First-principles data

Calculations on RbHgBiBrCl5 in P1 with r²SCANh (remark: doubtful: it includes the strain energy of another functional's geometry) yield a formation energy referenced to the P312 phases of RbHgBiBr$_6$ and RbHgBiCl$_6$ of -2.456 meV per atom.